DFT results

When V_O–Y_Zr in monoclinic ZrO₂ (charge 0, spin 1/2, on the O site with 3 Zr at a mean 2.09 Å, about C1 symmetry, nucleus: Zr with 6 O at 2.04 to 2.26 Å, with the most spin) is calculated with PBEsol on HSE06 geometries (remark: hardly checked against measurements for such a metal; much of the isotropic part may be the PAW potential's error; the isotropic part is numerically unsure by about 3 MHz; the orbital term is left out, and may be large; the isotropic part lacks core polarization), the isotropic component of the ⁹¹Zr hyperfine tensor is -85.5 MHz.

When Si_Hf–La_Hf in ordered Hf₀.₅Zr₀.₅O₂ (Pc) (polar orthorhombic phase, Hf and Zr in alternate (001) planes, charge 0, spin 1/2, about C1 symmetry, nucleus: Zr with 7 O at 2.05 to 2.26 Å, 2.26 Å from the atom with the most spin) is calculated with PBEsol on HSE06 geometries (remark: a lower, rearranged state exists; the isotropic part is numerically unsure by about 3 MHz; the isotropic part lacks core polarization), the isotropic component of the ⁹¹Zr hyperfine tensor is 8.29 MHz.